## Ti3Si [Cmcm]
DFT-PBEsol results
formation energy: -0.53 eV/atom

## NbIrCuAl5 [P3m1]
DFT-HSE06 results
remark: doubtful: it includes the strain energy of another functional's geometry
formation energy: -0.45 eV/atom

## Pb2Zn2SSe3 [Cm]
SCAN+rVV10 results
formation energy: -0.52 eV/atom

## ordered Hf1.5Ti0.5BiAs [P-3m1], P-3m1 order with 0% unlike pairs
DFT-HSE06 results
remark: doubtful: it includes the strain energy of another functional's geometry
formation energy: -0.73 eV/atom

## ZrCu4Cd [F-43m]
DFT (LDA) results
formation energy: -0.20 eV/atom

## MgNSe3 [R-3]
rev-vdW-DF2 results
formation energy: -0.07 eV/atom

## LiGa3 [Pm-3m]
DFT-PBEsol results
formation energy: -0.20 eV/atom

## ordered Cs0.5K0.5MgSb0.75As0.25 [I4mm]
SCAN results
formation energy: -0.68 eV/atom

## Fe3Co5Pd2 [P3m1]
TPSS results
remark: doubtful: it includes the strain energy of another functional's geometry
formation energy: 0.13 eV/atom

## Ca2LaPt2PdGa3 [Amm2]
vdW-DF-cx results
remark: doubtful: it includes the strain energy of another functional's geometry
formation energy: -0.87 eV/atom

## ordered Zn0.5Cd0.5S0.75Se0.25 [P4/mmm]
DFT-r2SCAN results
formation energy: -0.60 eV/atom

## Hf6ZnBi2 [P-62m]
r2SCAN+rVV10 results
formation energy: -0.26 eV/atom

## Hf5C4Se [R-3m]
DFT-HSE06 results
formation energy: -1.10 eV/atom

## Zr6Zn7 [R-3m]
DFT-PBEsol results
formation energy: -0.29 eV/atom

## Ni7Al [I4/mmm]
DFT-HSE06 results
remark: doubtful
formation energy: -0.26 eV/atom

## W2V2S5Te3 [P3m1]
HSE06+D3(BJ) results
remark: doubtful: it includes the strain energy of another functional's geometry
formation energy: -0.71 eV/atom

## Sn2Pb6Se6TeS [Imm2]
vdW-DF-cx results
remark: doubtful: it includes the strain energy of another functional's geometry
formation energy: -0.51 eV/atom

## Ni9GeSb2 [P4/mmm]
DFT (LDA) results
remark: doubtful: it includes the strain energy of another functional's geometry
formation energy: -0.23 eV/atom

## SnGeO3 [P-31m]
DFT (LDA) results
formation energy: -1.56 eV/atom

## SrCo4P3 [P4/mmm]
PET-OMat-S (machine-learned potential) results
formation energy: -0.75 eV/atom

## Hf5C4O [R-3m]
optB86b-vdW results
remark: doubtful: it includes the strain energy of another functional's geometry
formation energy: -1.43 eV/atom

## GeSi11 [P31m]
SOGGA11 results
formation energy: 0.01 eV/atom

## Sc2InS [R3m]
r2SCAN+rVV10 results
remark: doubtful: it includes the strain energy of another functional's geometry
formation energy: -1.34 eV/atom

## In3B3N4Sb2 [Amm2]
rev-vdW-DF2 results
formation energy: 0.13 eV/atom

## Ag3PSe4 [Pmn21]
optB88-vdW results
remark: doubtful: it includes the strain energy of another functional's geometry
formation energy: -0.05 eV/atom

## ordered RbKAgAs0.5P0.5 [P1], P1 order with 67% unlike pairs
AM05 results
remark: doubtful: it includes the strain energy of another functional's geometry
formation energy: -0.31 eV/atom

## Cr3Co [Pm-3n]
optB88-vdW results
remark: doubtful: it includes the strain energy of another functional's geometry
formation energy: 0.05 eV/atom

## LaAu3Al2 [P6/mmm]
DFT-r2SCAN results
formation energy: -0.65 eV/atom

## Ta2Se5 [Pmmn]
rVV10 results
formation energy: -0.39 eV/atom

## TaCu2Al [P63/mmc]
LAK results
remark: doubtful: it includes the strain energy of another functional's geometry
formation energy: -0.01 eV/atom

## Ti3PtB4 [Pmmm]
DFT-r2SCAN results
formation energy: -1.05 eV/atom

## Ni3Si [Pm-3m]
DFT-PBEsol results
formation energy: -0.53 eV/atom
experimental value: formation enthalpy = -149 kJ/mol (298 K)